Relaxed structures from a DFT study of Cu on Ga's site near the interface of amorphous Al2O3 on amorphous InGa3Zn2O8

They can include metastable forms and reference structures, such as a clean host or a free molecule. Learned potentials proposed many of the starting structures, and made any amorphous part.

A periodic cell (Al52CuGa29In10O158Zn20, charge +1, net moment 1 μB), relaxed in r2SCAN:
270
Lattice="11 0 0 0 11 0 0 0 25.3497" pbc="T T T"
O 7.887 9.366 0.213
Ga 8.356 3.867 0.25
O 0.288 9.899 0.313
In 2.509 3.895 0.458
Zn 7.608 0.325 0.72
Zn 3.615 0.664 0.716
O 5.6 7.175 0.68
Ga 9.592 9.084 0.942
Ga 5.544 5.231 0.965
Ga 3.436 7.328 1.036
O 8.935 5.456 1.103
O 5.795 3.192 1.231
O 3.686 5.457 1.179
In 10.97 6.182 1.232
O 1.521 7.721 1.218
O 8.992 2.796 1.628
O 2.985 2.277 1.688
O 0.358 0.971 1.829
Zn 10.935 2.856 1.752
O 3.265 10.135 1.805
Zn 1.423 9.703 1.958
O 6.269 0.327 2.139
O 8.984 10.547 2.131
O 0.78 4.485 2.31
O 9.851 7.77 2.32
Ga 6.02 2.053 2.619
Zn 8.267 6.379 2.717
O 6.002 5.515 2.798
O 3.935 7.828 2.792
O 7.24 8.001 3.06
Ga 10.251 0.356 3.219
Zn 8.68 3.595 3.31
Ga 5.615 7.287 3.353
Ga 2.778 1.956 3.459
Ga 3.806 9.895 3.53
In 7.263 10.012 3.461
O 0.344 9.806 3.648
Zn 4.749 4.503 3.827
O 4.62 2.467 3.856
O 0.959 6.752 3.901
O 7.247 2.383 3.968
Ga 10.666 8.052 3.964
Ga 1.271 4.85 4.052
O 2.745 0.326 4.224
O 8.711 5.217 4.243
O 9.965 1.88 4.301
Zn 2.807 7.167 4.337
O 5.405 9.843 4.417
O 1.739 2.984 4.518
O 3.128 5.23 4.628
O 8.681 10.674 4.882
O 2.974 8.922 5.098
O 5.199 7.285 5.176
Zn 1.526 10.236 5.243
Ga 8.29 1.494 5.28
Ga 5.504 2.385 5.543
O 5.871 4.222 5.546
O 9.939 7.95 5.618
Zn 10.686 2.944 5.819
O 0.514 4.725 5.788
Ga 4.682 8.93 6.023
In 7.762 4.997 6.109
O 6.666 1.119 6.187
Zn 4.769 5.833 6.276
In 2.454 3.806 6.443
O 8.716 2.909 6.526
Zn 10.717 6.32 6.545
O 4.07 2.423 6.718
In 9.078 9.531 6.662
O 0.385 10.188 6.775
O 7.049 9.081 7.135
O 4.617 10.504 7.076
O 0.987 2.464 7.301
O 9.1 5.801 7.391
O 3.593 5.1 7.624
O 6.272 5.921 7.571
O 1.165 7.052 7.613
Ga 6.418 10.788 7.562
Zn 1.478 0.54 7.758
O 4.205 8.098 7.786
O 8.684 0.226 7.978
Ga 0.657 8.714 8.002
Ga 4.424 1.854 8.422
In 8.031 2.259 8.514
Zn 2.86 6.736 8.595
In 6.17 7.767 8.682
Ga 3.862 9.829 8.741
O 6.158 1.263 8.779
Ga 5.282 4.803 8.793
O 9.87 8.925 8.772
O 3.126 0.711 8.912
O 2.002 9.537 8.852
Ga 0.358 2.787 9.046
Zn 8.925 5.12 9.121
O 7.053 4.123 9.345
O 0.249 0.969 9.364
O 9.645 3.266 9.462
O 5.64 9.758 9.536
O 4.41 3.291 9.588
Ga 9.748 10.815 9.593
O 1.598 3.921 9.796
O 4.703 6.309 9.757
O 10.097 6.233 10.234
O 7.527 7.18 10.178
Ga 9.277 7.855 10.29
Zn 1.7 10.938 10.388
O 8.377 0.849 10.499
Zn 6.416 0.24 10.6
O 2.154 6.847 10.614
Ga 3.039 3.243 10.821
O 10.949 9.98 10.903
Zn 7.076 5.244 11.021
In 0.697 5.331 11.108
O 3.131 9.792 11.148
O 2.464 1.629 11.496
Ga 4.177 6.286 11.519
In 9.226 2.347 11.715
Ga 2.176 8.361 11.738
O 8.835 8.703 11.881
O 5.416 1.131 12.03
O 0.002 3.371 12.015
O 3.471 4.579 12.04
O 8.281 4.227 12.109
O 5.923 6.195 12.209
Cu 7.05 7.837 12.206
Zn 3.846 0.069 12.417
Ga 10.29 9.685 12.6
O 3.492 7.511 12.766
O 10.48 0.813 12.876
Ga 1.244 1.394 12.868
O 0.762 8.358 13
O 0.507 5.553 13.198
Ga 6.293 1.873 13.437
O 8.116 1.646 13.505
O 2.201 10.933 13.557
Al 0.085 3.936 13.725
Zn 4.514 4.538 13.668
O 6.197 10.057 13.709
Al 7.91 4.366 13.804
O 6.312 8.589 13.803
O 6.245 3.665 13.865
O 1.319 2.709 14.104
Al 0.739 6.977 14.122
O 9.746 9.948 14.367
Al 3.697 7.495 14.504
Ga 9.406 0.8 14.615
O 9.489 3.889 14.575
O 7.623 5.842 14.799
O 4.784 6.171 14.789
O 2.209 6.571 15.033
O 5.554 1.384 15.14
O 3.492 9.133 15.155
Al 2.224 10.414 15.239
O 3.556 3.743 15.343
O 10.428 7.186 15.258
Al 6.415 10.81 15.31
Al 10.184 8.941 15.725
Al 6.091 5.841 15.81
O 8.031 0.209 15.95
O 10.515 1.795 15.917
Al 1.295 2.36 15.859
O 0.753 4.183 15.924
Al 2.386 4.997 15.867
Al 8.854 6.549 15.903
O 2.388 0.993 16.027
Al 4.861 2.805 16.125
O 0.795 9.629 16.067
O 8.614 8.32 16.28
Al 9.857 3.497 16.388
O 5.858 9.598 16.461
O 5.96 4.23 16.604
Al 4.196 9.127 16.829
O 9.006 5.083 16.946
O 8.181 2.699 16.998
Al 7.079 8.502 17.04
O 6.904 6.701 17.142
O 4.24 7.457 17.154
Al 8.053 1.036 17.528
Al 7.467 4.181 17.502
O 3.012 10.164 17.515
O 4.437 2.021 17.629
O 2.633 5.213 17.588
O 1.618 2.536 17.768
Al 1.248 9.572 17.845
Al 2.82 1.013 17.888
O 10.39 3.417 18.234
Al 3 6.85 18.186
O 1.581 7.881 18.214
O 6.613 0.51 18.393
Al 1.293 4.275 18.404
O 10.454 9.092 18.371
O 9.5 0.724 18.493
O 1.086 0.21 18.593
Al 0.024 1.75 18.577
O 0.247 5.692 18.586
O 7.193 8.638 18.74
Al 9.618 5.034 19.002
Al 7.415 6.829 19.03
Al 10.93 7.414 19.012
O 7.607 4.811 19.117
O 9.157 6.821 19.098
Al 5.26 1.531 19.191
Al 9.593 10.215 19.466
O 3.536 0.913 19.615
O 4.797 9.335 19.606
Al 6.502 10.024 19.717
O 3.565 6.731 19.834
O 6.108 2.891 20.117
O 1.984 4.22 20.12
O 6.08 6.455 20.131
O 0.584 1.878 20.273
O 8.139 10.322 20.416
Al 1.123 0.136 20.51
Al 6.223 4.685 20.57
Al 4.98 7.829 20.628
O 2.227 9.725 20.597
O 5.763 0.471 20.692
O 9.917 4.68 20.715
O 0.35 7.426 20.732
Al 3.897 10.473 20.683
Al 3.046 5.458 20.898
O 10.604 10.306 20.861
Al 1.413 2.99 21.298
O 4.489 4.559 21.401
O 6.396 8.782 21.421
Al 6.687 1.804 21.513
Al 0.188 5.781 21.624
Al 1.853 8.142 21.585
O 3.719 8.212 21.903
O 8.362 2.354 21.973
O 7.296 4.875 22.043
O 1.944 6.22 22.03
Al 7.771 9.65 22.009
Al 8.972 4.191 22.163
O 1.147 0.425 22.305
O 2.809 2.432 22.281
O 0.531 3.957 22.44
O 4.014 10.915 22.507
Al 4.238 3.38 22.701
Al 10.767 10.203 22.66
O 9.882 5.989 22.822
O 9.237 9.053 22.787
O 7.212 0.147 22.927
O 5.735 2.467 22.866
Al 2.607 0.817 23.101
O 0.955 8.841 23.076
O 5.113 6.4 23.349
Al 8.589 1.458 23.515
Al 6.672 5.755 23.46
Al 4.302 7.901 23.515
Al 5.477 10.822 23.549
Al 9.353 7.452 23.583
O 10.061 0.508 23.918
O 9.333 3.667 23.949
O 7.665 7.118 24.026
Al 0.096 3.941 24.113
O 5.513 9.133 24.098
O 4.114 3.501 24.453
O 2.166 0.54 24.745
O 2.989 8.023 24.673
Al 5.763 2.604 24.798
O 6.693 4.573 24.833
Al 1.158 8.399 24.823
O 5.157 0.879 24.913
O 7.584 1.942 24.908
O 0.974 5.166 25
O 10.371 7.699 25.008
O 0.583 2.593 25.143
Al 6.674 8.195 25.076
Al 0.466 0.754 25.3

A periodic cell (Al52CuGa29In10O158Zn20, charge +3, net moment 1 μB), relaxed in HSE06:
270
Lattice="11 0 0 0 11 0 0 0 25.3497" pbc="T T T"
O 7.877 9.365 0.208
Ga 8.339 3.908 0.268
O 0.284 9.908 0.293
In 2.535 3.905 0.416
Zn 7.534 0.3 0.648
O 5.598 7.178 0.639
Zn 3.608 0.693 0.698
Ga 5.546 5.24 0.936
Ga 9.59 9.101 0.928
Ga 3.449 7.331 0.989
O 3.692 5.463 1.144
O 8.952 5.488 1.085
O 5.822 3.206 1.202
In 10.981 6.202 1.215
O 1.53 7.728 1.189
O 9.008 2.851 1.627
O 2.985 2.315 1.679
Zn 10.955 2.895 1.696
O 0.363 1.007 1.785
O 3.27 10.164 1.795
Zn 1.437 9.699 1.917
O 8.991 10.556 2.127
O 6.288 0.369 2.152
O 0.751 4.522 2.328
O 9.876 7.796 2.314
Ga 6.052 2.098 2.61
Zn 8.293 6.423 2.702
O 3.956 7.838 2.739
O 6.009 5.533 2.764
O 7.247 8.03 3.029
Ga 10.273 0.398 3.155
Zn 8.683 3.656 3.298
Ga 5.63 7.306 3.3
In 7.282 10.03 3.424
Ga 2.807 2.012 3.451
Ga 3.844 9.951 3.496
O 0.357 9.851 3.62
O 4.646 2.539 3.841
Zn 4.755 4.568 3.823
O 0.957 6.778 3.918
Ga 10.69 8.096 3.949
O 7.261 2.446 3.969
Ga 1.269 4.879 4.053
O 2.819 0.386 4.211
Zn 2.815 7.189 4.248
O 9.986 1.857 4.321
O 8.711 5.268 4.251
O 5.43 9.854 4.397
O 1.761 3.011 4.536
O 3.13 5.261 4.642
O 8.602 10.691 4.921
O 2.986 8.943 5.028
O 5.23 7.294 5.133
Zn 1.567 10.289 5.164
Ga 8.302 1.531 5.253
Ga 5.494 2.467 5.529
O 5.885 4.285 5.578
O 10.028 8.041 5.639
Zn 10.691 2.969 5.831
O 0.526 4.742 5.794
Ga 4.662 8.917 5.946
In 7.787 5.026 6.104
O 6.663 1.215 6.178
Zn 4.798 5.892 6.293
In 2.464 3.859 6.43
O 8.713 2.949 6.523
Zn 10.731 6.353 6.534
O 4.068 2.454 6.725
In 9.082 9.575 6.652
O 0.55 10.276 6.78
O 4.605 10.49 7.025
O 7.097 9.169 7.25
O 0.985 2.542 7.387
O 9.114 5.819 7.398
Ga 6.379 10.853 7.417
O 3.615 5.12 7.637
O 6.298 5.979 7.618
O 1.171 7.063 7.639
Zn 1.513 0.666 7.712
O 4.24 8.082 7.707
O 8.821 0.343 7.929
Ga 0.729 8.766 7.914
Ga 4.415 1.855 8.416
In 8.033 2.285 8.489
Zn 2.874 6.78 8.578
O 9.918 8.973 8.639
In 6.168 7.811 8.697
Ga 3.874 9.794 8.659
O 6.153 1.219 8.756
Ga 5.265 4.846 8.786
O 3.122 0.674 8.874
O 2.078 9.372 8.946
Ga 0.363 2.786 9.136
Zn 8.998 5.165 9.134
O 7.045 4.152 9.36
O 0.298 0.947 9.51
O 9.642 3.273 9.495
Ga 9.738 10.854 9.53
O 4.414 3.293 9.577
O 5.508 9.669 9.64
O 4.71 6.344 9.785
O 1.566 3.949 9.915
O 10.109 6.322 10.3
O 7.628 7.349 10.254
Ga 9.527 8.058 10.312
Zn 1.722 10.837 10.31
O 8.354 0.838 10.479
Zn 6.378 0.194 10.551
Ga 3.074 3.302 10.836
O 2.214 6.826 10.777
O 10.712 9.708 10.854
Zn 7.03 5.128 11.056
In 0.683 5.378 11.166
O 3 9.824 11.302
O 2.513 1.703 11.536
Ga 4.149 6.363 11.548
In 9.19 2.289 11.736
Ga 2.2 8.344 11.907
O 8.744 8.752 11.921
O 3.618 4.604 12.043
Cu 7.199 7.823 11.983
O 10.98 3.251 12.109
O 8.256 4.167 12.142
O 6.033 6.418 12.096
O 5.471 0.922 12.151
Zn 3.7 0.209 12.421
Ga 10.297 9.716 12.694
O 10.459 0.699 12.825
Ga 1.166 1.485 12.809
O 3.551 7.526 12.909
O 0.708 8.329 13.061
O 0.408 5.529 13.229
Ga 6.303 1.835 13.472
O 2.081 0.005 13.569
O 8.121 1.593 13.557
O 6.613 8.624 13.687
O 6.216 3.63 13.838
Al 0.057 3.904 13.807
Al 7.901 4.303 13.839
Zn 4.424 4.458 13.759
O 6.767 9.901 13.781
O 1.321 2.697 14.139
Al 0.669 6.945 14.181
O 9.756 9.921 14.472
O 9.451 3.835 14.614
Ga 9.413 0.762 14.676
Al 3.633 7.432 14.701
O 7.618 5.8 14.797
O 4.813 6.138 14.753
O 2.15 6.48 15.044
O 3.472 9.178 15.124
O 5.551 1.317 15.165
Al 2.171 10.427 15.211
O 3.528 3.7 15.391
O 10.418 7.17 15.366
Al 6.458 10.837 15.5
Al 6.089 5.752 15.794
O 10.501 1.761 15.922
Al 1.273 2.31 15.882
O 0.689 4.145 15.909
Al 2.316 4.927 15.9
Al 8.838 6.505 15.921
Al 10.16 8.926 15.896
O 8.067 0.195 16.032
O 2.389 0.968 16.056
O 0.81 9.607 16.079
Al 4.826 2.754 16.176
O 8.52 8.264 16.236
Al 9.834 3.46 16.423
O 5.831 9.489 16.398
O 5.955 4.152 16.59
Al 4.142 9.135 16.815
O 4.05 7.431 16.944
O 8.174 2.674 17.034
O 8.971 5.048 16.959
Al 7.029 8.402 17.065
O 6.811 6.625 17.155
Al 7.443 4.149 17.53
Al 8.052 1.035 17.608
O 2.587 5.176 17.595
O 3.007 10.149 17.563
O 4.414 1.981 17.665
O 1.595 2.519 17.768
Al 1.258 9.566 17.848
Al 2.8 0.99 17.923
O 10.382 3.398 18.248
Al 2.941 6.826 18.154
O 1.54 7.873 18.227
O 10.39 9.074 18.247
O 6.57 0.461 18.341
Al 1.263 4.248 18.441
O 9.504 0.723 18.527
O 1.062 0.191 18.593
Al 0.018 1.737 18.606
O 0.227 5.675 18.573
O 7.143 8.563 18.743
Al 9.6 5.022 18.994
Al 10.898 7.392 18.994
O 7.596 4.783 19.133
Al 7.388 6.766 19.065
O 9.131 6.804 19.053
Al 5.245 1.488 19.228
Al 9.593 10.189 19.447
O 3.504 0.885 19.639
O 4.767 9.281 19.563
Al 6.474 9.953 19.73
O 3.576 6.694 19.767
O 6.121 2.828 20.142
O 1.978 4.203 20.12
O 6.06 6.399 20.154
O 0.593 1.865 20.28
O 8.129 10.283 20.37
Al 1.125 0.118 20.509
Al 6.202 4.622 20.6
Al 4.971 7.791 20.611
O 2.207 9.695 20.575
O 5.741 0.413 20.658
O 9.908 4.697 20.702
O 0.299 7.425 20.714
Al 3.883 10.42 20.674
O 10.607 10.274 20.831
Al 3.046 5.45 20.871
Al 1.416 2.98 21.304
O 4.469 4.528 21.389
O 6.389 8.77 21.368
Al 6.715 1.695 21.57
Al 0.173 5.78 21.609
Al 1.822 8.134 21.567
O 3.705 8.197 21.863
O 8.38 2.368 21.96
O 7.292 4.869 22.045
O 1.929 6.23 21.973
Al 7.747 9.664 21.993
Al 8.962 4.205 22.136
O 1.134 0.402 22.291
O 2.796 2.419 22.289
O 0.526 3.967 22.42
O 3.993 10.895 22.489
Al 10.746 10.203 22.647
Al 4.24 3.35 22.689
O 7.131 0.157 22.833
O 9.876 5.96 22.839
O 9.216 9.07 22.776
O 5.734 2.448 22.86
Al 2.594 0.797 23.081
O 0.927 8.829 23.054
O 5.109 6.41 23.306
Al 6.665 5.772 23.441
Al 4.297 7.907 23.48
Al 5.459 10.822 23.521
Al 8.756 1.702 23.573
Al 9.354 7.459 23.567
O 10.086 0.554 23.913
O 9.347 3.588 23.937
O 7.662 7.134 23.989
Al 0.113 3.962 24.094
O 5.511 9.131 24.06
O 4.131 3.494 24.437
O 2.983 8.03 24.639
O 2.17 0.541 24.727
Al 5.776 2.588 24.776
O 6.713 4.604 24.82
Al 1.151 8.406 24.802
O 5.178 0.862 24.912
O 7.593 1.955 24.895
O 0.981 5.169 25
O 10.366 7.711 24.994
Al 6.67 8.2 25.041
O 0.611 2.612 25.11
Al 0.477 0.766 25.273

A periodic cell (Al52CuGa29In10O158Zn20, charge +2, net moment 2 μB), relaxed in HSE06:
270
Lattice="11 0 0 0 11 0 0 0 25.3497" pbc="T T T"
O 7.885 9.362 0.207
Ga 8.341 3.903 0.267
O 0.286 9.908 0.301
In 2.529 3.901 0.423
O 5.598 7.177 0.635
Zn 7.56 0.301 0.665
Zn 3.611 0.684 0.705
Ga 5.543 5.24 0.936
Ga 9.592 9.095 0.934
Ga 3.447 7.33 0.995
O 3.689 5.462 1.136
O 8.95 5.487 1.077
O 5.819 3.199 1.208
In 10.98 6.2 1.22
O 1.529 7.727 1.192
O 9.009 2.844 1.621
O 2.982 2.306 1.678
Zn 10.953 2.887 1.71
O 0.359 0.999 1.797
O 3.264 10.163 1.808
Zn 1.431 9.699 1.933
O 6.288 0.347 2.146
O 8.989 10.551 2.128
O 0.757 4.518 2.317
O 9.87 7.789 2.317
Ga 6.043 2.074 2.605
Zn 8.284 6.404 2.703
O 3.954 7.834 2.74
O 6.001 5.529 2.761
O 7.243 8.021 3.025
Ga 10.264 0.386 3.173
Zn 8.685 3.614 3.311
Ga 5.625 7.3 3.309
Ga 2.798 1.99 3.45
In 7.281 10.02 3.441
Ga 3.832 9.941 3.513
O 0.351 9.84 3.631
O 4.639 2.499 3.836
Zn 4.758 4.535 3.815
O 0.955 6.776 3.9
O 7.256 2.406 3.962
Ga 1.271 4.875 4.045
Ga 10.679 8.086 3.958
O 2.788 0.367 4.222
O 8.693 5.241 4.237
O 9.973 1.868 4.305
Zn 2.813 7.18 4.252
O 5.424 9.838 4.397
O 1.759 3.009 4.515
O 3.131 5.252 4.618
O 8.637 10.68 4.91
O 2.984 8.93 5.034
O 5.218 7.28 5.133
Zn 1.553 10.257 5.198
Ga 8.293 1.508 5.261
Ga 5.491 2.421 5.529
O 5.87 4.245 5.543
O 9.998 8.021 5.636
Zn 10.671 2.975 5.825
O 0.516 4.742 5.771
Ga 4.661 8.903 5.964
In 7.757 5.006 6.092
O 6.659 1.164 6.176
Zn 4.771 5.86 6.273
In 2.456 3.83 6.419
O 8.702 2.92 6.517
Zn 10.723 6.341 6.541
O 4.067 2.431 6.719
In 9.102 9.571 6.675
O 0.512 10.224 6.802
O 4.603 10.474 7.031
O 7.101 9.134 7.203
O 0.981 2.533 7.326
O 9.095 5.802 7.367
Ga 6.379 10.81 7.459
O 3.595 5.094 7.617
O 6.272 5.924 7.574
O 1.167 7.051 7.631
Zn 1.484 0.64 7.731
O 4.234 8.068 7.712
O 8.801 0.285 7.966
Ga 0.719 8.738 7.983
Ga 4.409 1.835 8.413
In 8.03 2.245 8.497
Zn 2.863 6.746 8.597
In 6.168 7.771 8.659
O 9.927 8.949 8.746
Ga 3.87 9.79 8.684
O 6.15 1.213 8.755
Ga 5.255 4.809 8.772
O 3.118 0.661 8.874
O 2.077 9.373 8.965
Ga 0.351 2.806 9.077
Zn 8.928 5.111 9.091
O 7.028 4.109 9.333
O 0.299 0.985 9.393
O 9.627 3.256 9.458
O 4.398 3.268 9.578
O 5.556 9.687 9.584
Ga 9.774 10.853 9.587
O 4.686 6.307 9.755
O 1.58 3.934 9.852
O 7.57 7.212 10.127
O 10.103 6.219 10.222
Ga 9.341 7.867 10.221
Zn 1.695 10.857 10.36
O 8.361 0.844 10.496
Zn 6.385 0.198 10.562
O 2.188 6.816 10.713
Ga 3.043 3.267 10.827
O 10.906 10 10.914
Zn 7.028 5.143 11.023
In 0.683 5.347 11.13
O 3.071 9.809 11.269
O 2.474 1.668 11.534
Ga 4.174 6.301 11.532
In 9.195 2.31 11.739
Ga 2.205 8.338 11.823
O 8.876 8.652 11.849
O 10.972 3.33 12.037
O 3.541 4.573 12.045
Cu 7.161 7.77 12.025
O 5.455 0.965 12.132
O 8.241 4.17 12.136
O 5.969 6.273 12.141
Zn 3.718 0.183 12.418
Ga 10.293 9.669 12.613
O 3.533 7.502 12.847
O 10.447 0.813 12.899
Ga 1.192 1.446 12.866
O 0.747 8.336 13.028
O 0.45 5.539 13.204
Ga 6.287 1.852 13.472
O 8.101 1.636 13.564
O 2.123 10.99 13.604
Al 0.041 3.922 13.732
Zn 4.451 4.501 13.727
Al 7.889 4.32 13.831
O 6.551 8.701 13.768
O 6.708 9.994 13.821
O 6.208 3.642 13.872
O 1.298 2.735 14.132
Al 0.692 6.953 14.139
O 9.732 9.932 14.376
Ga 9.425 0.793 14.639
O 9.467 3.877 14.601
Al 3.626 7.448 14.607
O 7.606 5.815 14.804
O 4.792 6.168 14.782
O 2.155 6.516 15.05
O 3.475 9.145 15.141
O 5.55 1.348 15.178
O 10.399 7.177 15.283
Al 2.191 10.425 15.262
O 3.536 3.729 15.384
Al 6.467 10.867 15.496
Al 10.155 8.931 15.749
Al 6.078 5.793 15.812
O 10.505 1.787 15.93
Al 1.272 2.348 15.883
Al 2.338 4.959 15.906
Al 8.834 6.523 15.913
O 8.089 0.211 16.028
O 0.718 4.165 15.974
O 2.378 0.999 16.054
O 0.768 9.623 16.081
Al 4.835 2.788 16.169
O 8.563 8.296 16.255
Al 9.854 3.489 16.416
O 5.842 9.535 16.431
O 5.954 4.193 16.611
Al 4.16 9.122 16.83
O 8.184 2.699 17.028
O 8.991 5.073 16.959
O 6.864 6.659 17.15
O 4.143 7.439 17.068
Al 7.054 8.445 17.065
Al 7.459 4.175 17.52
O 2.984 10.158 17.507
Al 8.075 1.055 17.598
O 2.609 5.2 17.608
O 4.421 2.002 17.659
O 1.603 2.529 17.79
Al 2.8 1.005 17.915
Al 1.222 9.569 17.858
Al 2.962 6.843 18.186
O 1.554 7.882 18.231
O 10.385 3.416 18.259
O 6.595 0.489 18.354
Al 1.268 4.268 18.424
O 10.425 9.089 18.365
O 9.512 0.742 18.543
O 1.073 0.203 18.605
Al 0.029 1.754 18.609
O 0.234 5.695 18.591
O 7.158 8.59 18.75
Al 9.611 5.035 19.005
Al 10.907 7.411 19.025
O 7.6 4.797 19.132
Al 7.399 6.79 19.061
O 9.139 6.813 19.087
Al 5.255 1.504 19.216
Al 9.598 10.217 19.481
O 3.519 0.888 19.625
O 4.772 9.301 19.576
Al 6.482 9.975 19.734
O 3.568 6.715 19.813
O 6.121 2.845 20.145
O 1.976 4.221 20.126
O 6.065 6.418 20.149
O 0.596 1.874 20.291
O 8.128 10.306 20.392
Al 1.123 0.13 20.523
Al 6.211 4.64 20.59
Al 4.973 7.806 20.619
O 2.209 9.711 20.593
O 5.746 0.431 20.664
O 9.915 4.699 20.715
O 0.319 7.423 20.743
Al 3.887 10.438 20.678
Al 3.046 5.455 20.893
O 10.599 10.31 20.872
Al 1.422 2.992 21.304
O 4.477 4.538 21.395
O 6.392 8.782 21.382
Al 6.714 1.715 21.563
Al 0.185 5.778 21.627
Al 1.834 8.141 21.584
O 3.712 8.218 21.881
O 8.379 2.373 21.961
O 7.295 4.876 22.046
O 1.94 6.23 22.011
Al 7.753 9.671 22.005
Al 8.964 4.206 22.141
O 1.142 0.417 22.309
O 2.805 2.428 22.289
O 0.534 3.968 22.431
O 4.002 10.91 22.495
Al 4.247 3.358 22.692
Al 10.753 10.214 22.669
O 9.219 9.07 22.788
O 7.147 0.168 22.852
O 5.739 2.454 22.866
O 9.881 5.959 22.851
Al 2.604 0.81 23.092
O 0.935 8.841 23.069
O 5.112 6.416 23.308
Al 6.667 5.772 23.444
Al 4.303 7.915 23.492
Al 5.467 10.83 23.526
Al 8.735 1.681 23.568
Al 9.356 7.459 23.573
O 10.081 0.554 23.926
O 9.344 3.585 23.938
O 7.664 7.132 23.994
Al 0.108 3.958 24.101
O 5.518 9.139 24.069
O 4.13 3.496 24.44
O 2.989 8.037 24.649
O 2.172 0.544 24.736
Al 5.774 2.59 24.783
O 6.71 4.6 24.822
Al 1.154 8.41 24.811
O 5.171 0.867 24.913
O 7.589 1.952 24.902
O 0.978 5.167 25.003
O 10.37 7.711 24.999
Al 6.675 8.201 25.046
O 0.609 2.61 25.119
Al 0.478 0.766 25.285
